DFT results

Sr2Ag3Au2 (space group C2/m) by r2SCAN meta-GGA (remark: metallic, and in good metals electrons carry most of the heat) → ratio of bulk modulus to shear modulus 2.77, longitudinal sound velocity vL 3.14 km/s, transverse elastic wave velocity vt 1.55 km/s, average sound speed v_avg 1.74 km/s, Debye temperature 180 K, minimum phonon thermal conductivity 0.42 W/m·K
intermetallic Fe5Rh (space group C2/m) by r2SCAN meta-GGA (remark: metallic, and in good metals electrons carry most of the heat) → ratio of bulk modulus to shear modulus 2.19, longitudinal sound velocity vL 5.98 km/s, transverse elastic wave velocity vt 3.19 km/s, average sound speed v_avg 3.56 km/s, Debye temperature 459 K, minimum phonon thermal conductivity 1.3 W/m·K
C28H24N2O2S (space group C2) by r²SCAN+rVV10 → ratio of bulk modulus to shear modulus 3.73, longitudinal sound velocity vL 3.41 km/s, transverse elastic wave velocity vt 1.51 km/s, average sound speed v_avg 1.71 km/s, Debye temperature 241 K, minimum phonon thermal conductivity 0.80 W/m·K
Ba8AuAs5 (barium gold arsenide) (space group I-4) by r²SCAN+rVV10 → ratio of bulk modulus to shear modulus 1.69, longitudinal sound velocity vL 3.21 km/s, transverse elastic wave velocity vt 1.85 km/s, average sound speed v_avg 2.05 km/s, Debye temperature 187 K, minimum phonon thermal conductivity 0.36 W/m·K
intermetallic V2RhAl2 (space group I4/mmm) by r2SCAN meta-GGA (remark: metallic, and in good metals electrons carry most of the heat) → ratio of bulk modulus to shear modulus 1.71, longitudinal sound velocity vL 7.13 km/s, transverse elastic wave velocity vt 4.09 km/s, average sound speed v_avg 4.54 km/s, Debye temperature 565 K, minimum phonon thermal conductivity 1.5 W/m·K
wurtzite indium bismuthide by r²SCAN+rVV10 (remark: metallic, and in good metals electrons carry most of the heat) → ratio of bulk modulus to shear modulus 2.38, longitudinal sound velocity vL 2.90 km/s, transverse elastic wave velocity vt 1.51 km/s, average sound speed v_avg 1.68 km/s, Debye temperature 149 K, minimum phonon thermal conductivity 0.29 W/m·K; vs measured: InBi (B10 tetragonal, P4/nmm): Debye temperature = 140 K (calorimetric, low-temperature limit)
Cr2Rh2C (chromium rhodium carbide) (space group R-3m) by r2SCAN meta-GGA (remark: metallic, and in good metals electrons carry most of the heat) → ratio of bulk modulus to shear modulus 1.62, longitudinal sound velocity vL 6.72 km/s, transverse elastic wave velocity vt 3.92 km/s, average sound speed v_avg 4.34 km/s, Debye temperature 576 K, minimum phonon thermal conductivity 1.6 W/m·K
Ta2TeSe8 (space group I422) by r²SCAN+rVV10 (remark: metallic, and in good metals electrons carry most of the heat) → ratio of bulk modulus to shear modulus 3.00, longitudinal sound velocity vL 2.57 km/s, transverse elastic wave velocity vt 1.23 km/s, average sound speed v_avg 1.39 km/s, Debye temperature 139 K, minimum phonon thermal conductivity 0.32 W/m·K